Q: What does ωB97X-D3(BJ) give for gaseous Ru(allyl)I(CO)3 (name: (allyl)tricarbonyliodoruthenium)?
A: The largest carbon–ruthenium–iodine bond angle is 174 deg, the smallest C-Ru-allyl angle is 94 degrees, the largest C-Ru-allyl angle is 130 degrees and the I-Ru-allyl angle is 93 degrees.

Q: What does ωB97X-D3(BJ) give for gaseous RuI2(CO)3 (name: tricarbonyldiiodoruthenium)?
A: The largest carbon–ruthenium–iodine bond angle is 99 deg and the iodine–ruthenium–iodine angle is 163 deg.